When a (110)-oriented surface of SnKCsCl6 (F-43m) (11.1 Å thick film) is calculated with PBE, the ionization energy is 7.24 eV.
When a free-standing 2D crystal of BN (boron nitride) (P-6m2) (2 layers thick) is calculated with PBEsol (remark: doubtful), the ionization energy is 6.02 eV.
We ran PBEsol on a (11-20)-oriented surface of ordered AlAs0.5Sb0.5 (R3m) (10.5 Å thick film) and found that its ionization energy is 5.00 eV.
When a (10-11)-oriented slab of Te (tellurium) (thickness ~10 Å, S replacing the outermost Te atoms) is calculated with PBEsol, the ionization energy is 5.40 eV.